We ran PET-OMat-S (machine-learned potential) on a V_Se⁰ center (next to 1 Cu and 3 In) in CuInSe2 (copper indium selenide) in P3m1, no. 156 (36-atom cell, from the pure elements) and found that its defect formation energy is 1.64 eV.

We ran DFT-PBEsol on TiNbO4 in I-4m2 and found that its V/N is 12.1 Å3/atom.

We ran DFT-PBEsol on a H_O center (next to 2 Ti) in orthorhombic BaTiO3 (16.7% H) and found that its a is 4.069 Å, its length of lattice vector b is 5.611 Å, its unit-cell parameter c is 5.611 Å, its average distance from the impurity site to the 2 nearest atoms is 2.163 Å and its relative change in volume per atom is 0.182 %.

In the lab, BaSe (Fm-3m) shows a formation enthalpy of -89 kcal/mol (298.15 K). When NaCl-type BaSe is calculated with DFT-PBEsol, the formation energy is -2.05 eV per atom.

When a neutral Y-on-Sc antisite (site 1 of 3) in YSc3AlN5 in Cm (30-atom cell) is calculated with DFT-r2SCAN, the avg. 1NN radial relaxation around the defect (+ outward, − inward) is 0.069 Å and the greatest distance moved by any host atom is 0.098 Å.

When Hf2TiC3 (hafnium titanium carbide) in P-3m1, no. 164 is calculated with DFT-PBE, the DOS within ~0.4 eV of EF is 0.144 states/eV per atom.

We ran DFT-PBEsol on BiNbTe4 (bismuth niobium telluride) in Pmn2_1, no. 31 and found that its DOS within ~0.4 eV of EF is 0.470 states/eV per atom.

When the (11-20) surface of NaSnN (sodium tin nitride) in P6_3mc, no. 186 (10.0 Å film) is calculated with DFT-PBEsol, the γ_surf is 0.88 J m⁻².

When PtNi2 in P21/m is calculated with DFT-PBE, the a is 4.470 Å, the length of lattice vector b is 2.672 Å, the unit-cell parameter c is 6.368 Å, the theoretical density is 13.64 g cm⁻³, the avg. NN distance rNN is 2.542 Å and the interaxial angle β in the conventional cell is 90.29 deg.

We ran SCAN on a Vac_V⁰ center in VPO5 in C2/m, no. 12 (28-atom cell) and found that its total magnetic moment per cell is 1 Bohr magnetons and its maximum site-projected spin moment is 0.176 Bohr magnetons.

When a Cl_S center (next to 3 W) in NbWS4 (niobium tungsten sulfide) in P-6m2, no. 187 (1 in 16) is calculated with PBE+D3(BJ), the a is 3.220 Å, the unit-cell parameter c is 11.87 Å, the average distance from the impurity site to the 3 nearest atoms is 2.482 Å and the relative change in volume per atom is -1.349 %.

When ZnAlInSe4 (zinc aluminum indium selenide) in I-4, no. 82 is calculated with DFT-PBE, the theoretical density is 4.691 g cm⁻³, the avg. NN distance rNN is 2.471 Å, the a is 5.642 Å, the unit-cell parameter c is 11.63 Å, the mean interatomic distance between indium and its 4 nearest neighbouring atoms is 2.634 Å and the mean interatomic distance between aluminum and its 4 nearest neighbouring atoms is 2.431 Å.